{"formula": "product-complex minimum on the gas-phase potential energy surface for MoCl₅ + SiH(NH₂)₃ → MoHCl₄ + SiCl(NH₂)₃", "case": "doublet; second reactant: a molecular model of a hydride on nitride; surface modeled: silicon nitride", "xc": "r2SCAN-D4//ωB97X-D3(BJ)", "remark": "not checked against measurements", "H_rel (298 K, separated reactants as zero) [kJ/mol]": -128.5}
{"formula": "the product complex of the gas-phase ligand exchange Ir(acac)(CO)2 + SiCl4 → IrCl(CO)2 + SiCl3OC(CH3)(CHC(CH3)(O))", "case": "singlet; acac: acetylacetonate", "xc": "ωB97M-V//ωB97X-D3(BJ)", "remark": "not checked against measurements", "H_rel (298 K, separated reactants as zero) [kJ/mol]": -20.2}
{"formula": "the reactant complex of the gas-phase oxidative addition Rh(CH2CHCH2)(CO) + HI → RhH(CH2CHCH2)I(CO)", "case": "singlet", "xc": "r2SCAN-D4//ωB97X-D3(BJ)", "remark": "not checked against measurements", "H_rel (298 K, separated reactants as zero) [kJ/mol]": -87.1}
{"formula": "reactant complex of the gas-phase reaction Mo(cyclo[CH2CHCHCHCHCHCH])(CO)2 + B(OH)(OSiH3)2 → MoH(cyclo[CH2CHCHCHCHCHCH])(OB(OSiH3)2)(CO)2", "case": "singlet; second reactant: a molecular model of boron's hydroxyl; surface modeled: silica", "xc": "r2SCAN-D4//ωB97X-D3(BJ)", "remark": "not checked against measurements", "H_rel (298 K, separated reactants as zero) [kJ/mol]": -114.0}